Relaxed structures from a DFT study of interstitial O in amorphous In-Ga-Zn oxide (In:Ga:Zn = 2:1:3)

They can include metastable forms and reference structures, such as a clean host or a free molecule. Learned potentials proposed many of the starting structures, and made any amorphous part.

A periodic cell (Ga12In24O91Zn36, charge -2), relaxed in r2SCAN:
163
Lattice="12.7144 0 0 0 12.7144 0 0 0 12.7144" pbc="T T T"
O 1.639 3.034 0.131
Zn 10.082 11.047 0.098
O 11.992 11.261 0.204
O 9.061 0.009 0.558
Zn 7.758 9.163 0.565
O 11.834 1.357 0.704
Zn 4.805 7.403 0.684
O 2.993 8.012 0.659
Zn 12.532 9.321 0.711
O 5.862 0.226 0.892
In 3.397 4.107 0.925
Zn 5.236 11.136 0.883
Zn 9.927 1.806 0.999
Zn 10.107 7.426 1.089
O 9.641 9.416 1.224
O 1.905 0.419 1.272
O 6.554 7.832 1.334
O 1.43 10.144 1.332
Ga 0.167 12.505 1.253
Zn 0.177 2.846 1.4
O 11.67 4.454 1.383
Ga 0.307 5.857 1.541
O 4.963 5.574 1.645
In 7.11 5.774 1.567
O 12.058 7.552 1.558
O 7.085 10.608 1.696
O 2.094 5.487 1.801
O 9.092 6.049 2.131
In 7.531 12.676 2.116
O 4.273 10.428 2.446
In 2.595 9.058 2.716
O 3.615 3.197 2.844
Zn 2.512 1.442 2.889
O 9.807 2.319 2.895
O 6.957 1.816 2.952
O 12.227 12.348 2.964
O 0.951 2.691 3.147
In 6.053 9.197 3.075
In 10.581 4.53 3.18
Ga 4.785 6.157 3.412
O 4.394 7.95 3.441
In 9.266 10.085 3.356
Zn 10.695 0.685 3.49
O 0.138 5.517 3.501
O 9.068 12.176 3.532
Zn 12.065 7.784 3.595
In 2.04 4.532 3.744
O 7.946 8.553 3.675
Zn 5.133 2.27 3.761
O 6.576 5.853 3.863
O 3.951 0.738 3.961
Ga 8.174 2.629 4.018
O 1.23 8.14 3.96
O 10.669 6.442 4.322
In 8.572 6.671 4.29
O 10.958 9.294 4.271
O 8.746 4.374 4.397
O 6.197 10.827 4.429
In 4.138 11.483 4.374
O 2.162 10.712 4.478
O 3.667 5.497 4.686
In 0.415 11.897 4.769
Zn 0.077 2.537 4.861
O 11.274 3.628 5.043
O 6.149 2.994 5.29
O 11.215 0.294 5.402
O 1.224 1.061 5.354
In 12.182 5.598 5.611
O 8.664 1.883 5.66
O 1.179 4.249 5.788
Zn 6.351 4.834 5.784
In 1.533 9.004 5.842
O 8.784 10.489 5.789
In 9.158 12.54 5.913
Zn 3.887 6.878 6.017
Ga 6.867 10.729 6.134
O 8.94 7.472 6.242
In 10.309 9.053 6.242
O 12.68 10.476 6.222
In 9.567 3.825 6.401
O 3.533 8.697 6.387
O 0.237 7.318 6.505
O 4.552 11.239 6.457
Zn 6.715 1.743 6.629
O 5.614 6.355 6.814
O 7.16 12.463 6.837
Ga 1.893 1.556 6.964
Zn 11.53 1.068 7.128
O 7.865 4.83 7.147
O 3.096 2.894 7.333
Ga 2.14 4.433 7.348
O 6.468 9.322 7.282
O 11.043 5.102 7.384
In 7.42 7.339 7.587
Ga 4.632 9.579 7.635
O 2.918 6.075 7.679
Ga 4.106 12.377 7.817
O 2.329 0.044 7.932
O 10.473 2.628 7.928
O 9.944 12.711 7.93
O 0.321 1.87 7.977
Ga 12.632 10.324 8.046
O 5.106 1.164 8.18
O 1.311 9.145 8.203
O 10.934 9.551 8.176
O 7.657 2.084 8.514
In 0.859 6.934 8.457
Zn 12.008 3.654 8.624
Zn 6.697 0.281 8.848
Zn 7.237 4.086 8.842
O 0.963 4.721 8.798
Zn 10.131 5.925 8.827
Ga 9.362 1.55 8.874
In 4.668 6.252 8.877
O 4.564 11.024 8.979
Zn 4.078 2.612 9.116
O 9.08 7.551 9.204
O 4.331 8.419 9.156
O 12.455 11.636 9.288
Zn 1.127 0.693 9.403
O 5.282 4.203 9.446
O 6.598 6.749 9.382
O 11.781 6.86 9.63
Zn 10.495 11.765 9.551
Zn 2.55 9.154 9.71
O 8.801 4.728 10.001
O 2.416 2.306 10.134
In 10.635 8.619 10.112
O 1.858 7.395 10.298
O 7.414 12.029 10.253
O 10.066 0.898 10.48
Zn 7.854 10.29 10.53
O 12.012 3.438 10.685
Zn 5.441 8.577 10.841
Zn 4.131 11.429 10.783
In 1.37 4.05 10.912
In 8.042 6.615 10.893
O 9.797 10.476 10.85
O 2.236 10.608 10.951
O 0.605 0.451 11.234
Zn 0.325 11.091 11.166
Zn 0.159 7.285 11.297
O 4.22 0.506 11.419
Zn 11.692 1.61 11.422
O 7.127 1.922 11.433
Zn 5.205 4.737 11.427
O 7.389 8.711 11.396
O 12.259 9.084 11.436
Zn 8.372 0.471 11.508
O 4.865 6.835 11.466
Zn 8.048 3.589 11.565
O 3.129 4.926 11.585
Zn 2.871 6.796 11.822
In 10.942 4.795 12.028
O 9.941 6.715 11.974
In 2.386 1.236 12.068
O 4.747 10.064 12.055
O 7.09 5.198 12.244
O 0.247 5.662 12.242
Ga 5.577 1.464 12.296
O 9.652 3.251 12.516
O 4.875 3.108 12.581
Zn 2.756 9.816 12.65

A periodic cell (Ga12In24O91Zn36, charge -2), relaxed in HSE06:
163
Lattice="12.7144 0 0 0 12.7144 0 0 0 12.7144" pbc="T T T"
O 1.647 3.033 0.128
Zn 10.093 11.038 0.074
O 12.001 11.261 0.203
O 9.061 0.002 0.539
Zn 7.732 9.167 0.557
O 11.854 1.351 0.699
Zn 4.787 7.388 0.714
O 2.982 8.004 0.666
Zn 12.543 9.319 0.708
O 5.888 0.236 0.885
In 3.398 4.107 0.929
Zn 5.237 11.153 0.898
Zn 9.948 1.787 0.983
Zn 10.113 7.422 1.074
O 9.626 9.415 1.203
O 1.904 0.425 1.257
O 6.545 7.839 1.345
O 1.433 10.141 1.341
Ga 0.178 12.496 1.253
Zn 0.186 2.845 1.402
O 11.672 4.457 1.407
Ga 0.306 5.865 1.548
In 7.113 5.799 1.561
O 12.054 7.553 1.57
O 4.982 5.568 1.665
O 7.085 10.613 1.707
O 2.085 5.469 1.8
O 9.081 6.067 2.143
In 7.545 12.676 2.101
O 4.277 10.432 2.453
In 2.601 9.079 2.723
O 3.626 3.207 2.84
Zn 2.536 1.455 2.864
O 9.861 2.278 2.882
O 6.987 1.792 2.987
O 12.265 12.331 2.97
O 0.975 2.708 3.143
In 6.054 9.206 3.081
In 10.604 4.559 3.196
In 9.256 10.071 3.31
Ga 4.802 6.169 3.422
O 4.403 7.958 3.421
Zn 10.706 0.622 3.498
O 0.146 5.536 3.514
O 9.069 12.143 3.509
Zn 12.059 7.797 3.608
In 2.05 4.543 3.737
O 7.945 8.559 3.675
Zn 5.14 2.271 3.791
O 3.956 0.731 3.946
O 6.588 5.865 3.881
Ga 8.276 2.59 3.962
O 1.219 8.191 3.953
O 10.665 6.44 4.348
In 8.571 6.677 4.279
O 10.906 9.288 4.288
O 8.764 4.348 4.359
O 6.177 10.813 4.441
In 4.15 11.493 4.379
O 2.197 10.722 4.485
O 3.656 5.524 4.672
Zn 0.105 2.568 4.849
In 0.455 11.901 4.766
O 11.282 3.639 5.038
O 11.201 0.258 5.407
O 1.205 1.064 5.361
O 6.05 2.998 5.358
O 8.676 1.878 5.636
In 12.196 5.597 5.619
O 1.19 4.244 5.784
Zn 6.362 4.831 5.779
In 1.546 8.999 5.84
O 8.729 10.514 5.822
In 9.15 12.536 5.923
Zn 3.882 6.862 6.045
O 8.887 7.471 6.237
In 10.205 9.069 6.226
O 0.03 10.49 6.207
Ga 6.808 10.765 6.159
In 9.575 3.831 6.38
O 3.529 8.691 6.404
O 0.344 7.26 6.497
O 4.596 11.247 6.471
Zn 6.751 1.761 6.607
O 5.622 6.364 6.826
O 7.154 12.496 6.837
Ga 1.884 1.558 6.961
Zn 11.518 1.072 7.111
O 7.877 4.805 7.119
O 3.078 2.889 7.344
O 6.46 9.345 7.321
Ga 2.137 4.431 7.351
O 11.037 5.108 7.373
In 7.391 7.368 7.594
O 2.942 6.048 7.702
Ga 4.619 9.556 7.655
Ga 4.083 12.355 7.834
O 2.312 0.041 7.909
O 9.931 0.015 7.927
O 10.471 2.64 7.909
O 0.311 1.869 7.968
Ga 12.629 10.317 8.015
O 10.936 9.536 8.11
O 1.296 9.134 8.206
O 5.067 1.121 8.256
O 7.66 2.095 8.507
In 0.878 6.931 8.464
Zn 12.011 3.655 8.62
Zn 7.242 4.111 8.832
O 0.966 4.724 8.801
Zn 10.123 5.936 8.819
Zn 6.708 0.314 8.851
Ga 9.364 1.572 8.861
In 4.691 6.237 8.872
O 4.429 10.967 8.985
Zn 4.072 2.611 9.118
O 9.08 7.574 9.21
O 4.339 8.379 9.17
O 12.441 11.602 9.279
Zn 1.132 0.701 9.389
O 6.622 6.708 9.376
O 5.276 4.21 9.454
Zn 10.5 11.803 9.549
O 11.779 6.885 9.596
Zn 2.549 9.158 9.701
O 8.797 4.733 9.994
O 2.405 2.309 10.141
In 10.654 8.648 10.052
O 7.388 12.019 10.25
O 1.839 7.402 10.307
O 10.055 0.917 10.468
Zn 7.871 10.281 10.498
O 12.021 3.45 10.69
O 9.802 10.479 10.813
Zn 4.108 11.433 10.803
In 1.375 4.048 10.917
In 8.059 6.614 10.89
Zn 5.429 8.57 10.869
O 2.225 10.588 10.972
O 0.601 0.448 11.21
Zn 0.324 11.082 11.156
Zn 0.126 7.273 11.279
Zn 11.696 1.616 11.415
O 7.12 1.934 11.441
Zn 5.207 4.745 11.436
O 7.385 8.712 11.384
O 12.219 9.071 11.441
O 4.2 0.505 11.461
Zn 8.351 0.472 11.493
O 4.869 6.828 11.493
Zn 8.062 3.598 11.581
O 3.117 4.925 11.598
Zn 2.874 6.799 11.809
O 9.937 6.664 11.985
In 2.364 1.238 12.061
In 10.955 4.781 12.052
O 4.747 10.076 12.067
Ga 5.569 1.476 12.302
O 7.11 5.212 12.255
O 0.232 5.664 12.253
O 9.672 3.241 12.512
O 4.877 3.12 12.591
Zn 2.761 9.805 12.664
